Simulation summary

crystal; case; method; remark; initial-state oxygen 1s core-electron binding energy minus its mean value in the film without defects [eV]; initial-state contribution to the O 1s binding energy shift, referenced to the same atom with no defect present [eV]
amorphous InGaZnO4 generated with a cooling rate of 3 K/ps; "O atom (bonded to 2 In, 1 Ga and 1 Zn; 3.08 Å from the defect) at an O vacancy holding one H (charge +1; as H on metal; the missing O was bonded to 1 In, 1 Ga and 1 Zn; nearest metals In at 1.7 Å, Ga at 2.1 Å, Zn at 2.2 Å, Zn at 2.8 Å and Ga at 3.0 Å)"; r2SCAN; "not checked against measurements; a learned potential made the glass; without the cell's charged background, about 0.2 eV higher per unit of positive charge; with the core hole its sign may differ"; 0.68; 0.30